First-principles data

crystal, space group, functional, result, measured
BeAl2GeN4, Pmn21, r2SCAN meta-GGA, density 4.04 g/cm³; energy above competing phases 22 meV/atom; cohesive energy 5.43 eV/atom, -
Pt₂Al₃Ge, Pnma, r2SCAN meta-GGA, density 8.77 g/cm³; energy above competing phases 72 meV/atom; cohesive energy 5.16 eV/atom; states at Fermi level 0.34 per eV per atom, -
Sc3HfTc2Al2, Pn-3m, r2SCAN meta-GGA, density 6.52 g/cm³; energy above competing phases 55 meV/atom; cohesive energy 5.20 eV/atom; states at Fermi level 0.46 per eV per atom, -
Ta9Ir8AuGa2Ge7, Imm2, r2SCAN meta-GGA, density 13.71 g/cm³; energy above competing phases 19 meV/atom; cohesive energy 6.73 eV/atom, -
SrLaNbVO₆, Pc, r²SCAN+U, density 6.05 g/cm³; energy above competing phases -17 meV/atom, -
L12 Fe₃Al, -, r2SCAN meta-GGA, density 6.70 g/cm³; energy above competing phases 12 meV/atom; cohesive energy 4.58 eV/atom, "Fe3Al (DO3, Fm-3m): density 6720 kg/m³ (nominal Fe3Al, alloy listed with about 2.5 wt% Cr and 1 wt% Nb)"
La₅Bi₂O₆, I4/mmm, r2SCAN meta-GGA, density 6.75 g/cm³; energy above competing phases 67 meV/atom; cohesive energy 6.21 eV/atom; states at Fermi level 0.11 per eV per atom, -
Na7BiMg2HgTeO12, P2, r2SCAN meta-GGA, density 5.40 g/cm³; energy above competing phases 26 meV/atom; cohesive energy 3.82 eV/atom, -
Mg3BiSb5, R3m, r²SCAN+rVV10, density 5.28 g/cm³; energy above competing phases 116 meV/atom; cohesive energy 2.60 eV/atom; states at Fermi level 0.18 per eV per atom, -
VP4, C2/c, r2SCAN meta-GGA, density 3.51 g/cm³; cohesive energy 4.09 eV/atom, -
KAsP₂O₇, C2/c, r2SCAN meta-GGA, density 2.97 g/cm³; energy above competing phases 47 meV/atom; cohesive energy 4.85 eV/atom, -
perovskite ZnGeO₃, Pnma, r2SCAN meta-GGA, density 6.67 g/cm³; energy above competing phases 100 meV/atom; cohesive energy 4.45 eV/atom, -